Calculated properties

ErMn2Si2 in I4/mmm was studied in r2SCAN meta-GGA (remark: doubtful: the run may have ended in a false, metastable or unconverged electronic or spin state), where its density of states within about 0.2 eV of the Fermi level equals 1.276 states/eV per atom and its spin polarisation near the Fermi level equals -74.21 %.

The (110) surface of Ru2RhPt in P4mm (5.7 Å film) was studied in r2SCAN meta-GGA, where its density of states within about 0.2 eV of the Fermi level equals 1.337 states/eV per atom.

The (11-20) surface of Y2C electride in R-3m (10.7 Å film) was studied in SG4, where its density of states within about 0.2 eV of the Fermi level equals 0.879 states/eV per atom.

ScZr₈(10-10) surface in #191 (14.9 Å thick) was studied in HSE06 hybrid DFT, where its density of states within about 0.2 eV of the Fermi level equals 0.871 states/eV per atom.